Computed values

reaction Cu(hfac)(vtms)* → Cu(hfac)* + vtms* on Al-terminated θ-CuAl2(001) precovered with 15.9 Al per nm², 1.83 nm² cell, hfac: hexafluoroacetylacetonate, vtms: vinyltrimethylsilane, SiC5H12 | r2SCAN+rVV10//rev-vdW-DF2 (remark: the same calculation in rev-vdW-DF2 missed its lab check on clean surfaces' barriers; the surface itself rearranges; only an estimate, as no saddle converged; further bonds break past the saddle) | ETS − E(gas-phase reactant): -2.84 eV